{"formula": "lanthanum lutetium oxide (LaLuO3)", "sg": "No. 167", "case": "under an applied pressure of 12 GPa", "xc": "revPBE+D3(BJ)", "hole effective mass (harmonic mean over directions) [mₑ]": 0.959}
{"formula": "InTaCl8", "sg": "P2", "xc": "DFT (PBE)", "remark": "doubtful", "electron effective mass m* [mₑ]": 2.14}
{"formula": "KYAg10", "sg": "P6/mmm", "case": "+0.8% uniaxial strain along [1-100]", "xc": "DFT (PBEsol)", "cell volume per atom [Å³/atom]": 20.3}
{"formula": "strontium palladium tungsten oxide Sr2PdWO6", "sg": "No. 225", "xc": "DFT (PBEsol)", "cell volume per atom [Å³/atom]": 13.1}